According to r2SCAN+rVV10, ScLa2Rb3Te6 (C2/m, No. 12) has a distance to the convex hull of 19 meV/atom, a cohesive energy per atom of 4.15 eV per atom, a crystal density of 4.87 g/cc and a formation energy per atom including spin-orbit coupling of -1.629 eV per atom.
According to r2SCAN+rVV10, C21H14BrNO (P-1, No. 2) has a per-atom electron population of the occupied C(2p) states of 2.7, a centre of gravity of the occupied C 2p states with respect to the top of the valence band of -5.40 eV, a per-atom electron population of the occupied H(1s) states of 0.7, a centre of gravity of the occupied H 1s states with respect to the top of the valence band of -6.30 eV, a per-atom electron population of the occupied O(2p) states of 3.8 and a centre of gravity of the occupied O 2p states with respect to the top of the valence band of -6.05 eV.
At the DFT (r2SCAN) level, Ru5NbSc2B2 (P4/mbm, No. 127) shows an average Bader volume of Sc of 9.9 Å3, an average Bader volume of Nb of 12.9 Å3, an average Bader volume of Ru of 17.4 Å3 and an average Bader volume of B of 8.0 Å3.
According to DFT (r2SCAN), InAl7N8 (Cm) has a valence-band hole effective mass at an angle of 3° to a of 1.9 m₀, an effective hole mass parallel to b of 2.6 m₀ and an effective mass of holes at 3° to the ab-plane normal of 3.2 m₀.
At the r2SCAN+rVV10 level, MgCuK2Cl5 (Cmc2_1, No. 36) shows an atomic volume of 24 Å³/atom.
According to DFT (r2SCAN), MoVTa3 (C2/m, No. 12) has a principal component of the electric field gradient at the vanadium site of 0.81 ×10²¹ V/m², an EFG asymmetry (V) of 0.43, a magnitude of CQ(V) of 1.01 MHz, a maximum vanadium nuclear quadrupole resonance (NQR) frequency of 0.213 MHz, a principal component of the electric field gradient at the molybdenum site of 0.52 ×10²¹ V/m² and an EFG asymmetry (Mo) of 0.28.
According to r2SCAN+rVV10, La4SiBiTe2 (P2/m, No. 10) has a 450 nm reflectance of 34 %, a 550 nm reflectance of 34 %, a 633 nm reflectance of 31 % and a 650 nm reflectance of 31 %.
According to DFT (r2SCAN), AgRh2Sc6 (Immm, No. 71) has a nearest-neighbour bond length d(Sc–Rh) of 2.56 Å and a nearest-neighbour bond length d(Sc–Ag) of 2.91 Å.
At the DFT (r2SCAN) level, Au2AgSrGe (Imm2, No. 44) shows an average net Bader charge per Sr atom of 1.49 e, an average net Bader charge per Ag atom of -0.15 e, an average net Bader charge per Au atom of -0.70 e and an average net Bader charge per Ge atom of 0.07 e.
According to DFT (r2SCAN), Ru5Ta4Mg (P4/mmm, No. 123) has a worst-axis resistivity scaling figure of merit ρ0 × λ of 134 ×10⁻¹⁶ Ω m² and a transport spin polarization Pt of 11 %.
At the DFT (r2SCAN) level, PdRh8 (I4/mmm, No. 139) shows a minimum Rh–Rh interatomic distance of 2.65 Å and a nearest-neighbour bond length d(Rh–Pd) of 2.72 Å.
At the r2SCAN shifted to the HSE06 gap level, SnSc2Ag2S6 (C2/m, No. 12) shows a refractive index nc at 589 nm of 2.85, an index of refraction for 589 nm light polarized perpendicular to the bc-plane of 3.14 and an index of refraction for b-polarized light (589 nm) of 3.19.
According to hybrid DFT (HSE06), Sr3SnS4 (Pmm2) has a theoretical energy gap of 1.1 eV.
According to r2SCAN+rVV10, NpHgTl2Br8 (P2/m, No. 10) has a ΔEf of -1.1 eV per atom.
According to r2SCAN+rVV10, C12H10Cu3N36O2 (P-1) has an average Bader volume of Cu of 10.2 Å3, an average Bader volume of C of 4.7 Å3, an average Bader volume of O of 18.3 Å3, an average Bader volume of N of 12.5 Å3 and an average Bader volume of H of 2.5 Å3.
At the r2SCAN+U+rVV10 level, Rb2CoMnBr6 (P-1) shows a magnetic moment of 0.2 μB/atom.
At the r2SCAN+rVV10 level, the 237Np Mössbauer spectrum of Rb2CdNp3S8 (Cm) shows an average isomer shift relative to NpAl2 of -4 mm/s.
At the DFT (r2SCAN) level, Ni2Ti2La (I4/mmm, No. 139) shows a width of the hyperbolic region of 0.00 eV and an average interband contribution to Im(ε) in the 800–2500 nm range of 38.
According to hybrid DFT (HSE06), ordered Ba0.5Sr0.5O2 (C2/m, No. 12) has a theoretical energy gap of 4.7 eV.
According to DFT (r2SCAN), IrCo7 (Fm-3m, No. 225) has a theoretical energy gap of 0.0 eV.
At the hybrid DFT (HSE06) level, AgNa2Sb (Cmcm, No. 63) shows a theoretical smallest direct band-gap energy Eg,dir of 1.15 eV, a theoretical fundamental gap including spin–orbit effects of 1.01 eV and a theoretical smallest direct gap including spin–orbit coupling (SOC) of 1.11 eV.
At the r2SCAN+rVV10 level, C7H5NO5Sr (P-1, No. 2) shows a hole mass mh at 4 degrees from [1−11] of 5.3 m₀, a hole effective mass mh* at 27° from the b* axis of 8.2 m₀ and a hole mass mh at 25 degrees from [10−1] of 20 m₀.
At the DFT (r2SCAN) level, InPt6Pd2 (C2/m, No. 12) shows a L* (CIELAB colour) of 87, a redness (a*) of 0.00, a CIELAB b* of 4 and a CIELAB chroma of 4.
At the DFT (r2SCAN) level, Yb2TeO6 (P321, No. 150) shows a width of the fully spin-polarized energy window below the VBM of 0.44 eV and an E_CBM(opposite spin) − E_CBM of 2.80 eV.
At the r2SCAN+rVV10 level, Sn2CuTeS3 (R-3m, No. 166) shows a theoretical smallest direct band-gap energy Eg,dir of 0.58 eV and a theoretical fundamental gap including spin–orbit effects of 0.16 eV.
At the DFT (r2SCAN) level, BeZnS2 (R3m, No. 160) shows a nearest-neighbour bond length d(Be–S) of 2.09 Å and a nearest-neighbour bond length d(Zn–S) of 2.28 Å.
According to DFT (r2SCAN), Cu2Sr2SbAs (P-6m2, No. 187) has an electronic DOS at the Fermi energy of 0.036 per eV per atom.
At the hybrid DFT (HSE06) level, AlRbP2Se7 (C2, No. 5) shows a theoretical smallest direct band-gap energy Eg,dir of 2.40 eV and a theoretical fundamental gap including spin–orbit effects of 2.39 eV.
At the r2SCAN+rVV10 level, InAg3Cl8 (C2/m, No. 12) shows a per-atom electron population of the occupied Ag(4d) states of 9.6, a centre of gravity of the occupied Ag 4d states with respect to the Fermi energy of -3.03 eV, a per-atom electron population of the occupied In(5s) states of 0.8, a centre of gravity of the occupied In 5s states with respect to the Fermi energy of -7.30 eV, a per-atom electron population of the occupied In(5p) states of 1.4 and a per-atom electron population of the occupied Cl(3p) states of 5.4.
At the DFT (r2SCAN) level, Al3Zn4 (C2/m, No. 12) shows an interband imaginary permittivity ε″ at 0.5 eV of 133, an interband imaginary permittivity ε″ at 0.75 eV of 102, an interband imaginary permittivity ε″ at 1 eV of 86, an interband imaginary permittivity ε″ at 1.25 eV of 66, an interband imaginary permittivity ε″ at 1.5 eV of 54 and an interband imaginary permittivity ε″ at 2 eV of 34.
According to DFT (r2SCAN), Eu3CeO6 (R-3, No. 148) has an average net Bader charge per Ce atom of 2.30 e, an average net Bader charge per Eu atom of 1.93 e and an average net Bader charge per O atom of -1.35 e.
At the DFT (r2SCAN) level, Ca3(BO3)2 (calcium orthoborate) (Pnnm, No. 58) shows an n-type DOS effective mass of 0.58 m₀, a CB effective density of states at 300 K of 1.1e+19 cm^-3, an energy distance from the lowest conduction band to the next of 0.48 eV, an effective mass (holes) of 5.0 m₀, a density-of-states mass md* for holes of 10 m₀ and a VB effective density of states at 300 K of 8.3e+20 cm^-3.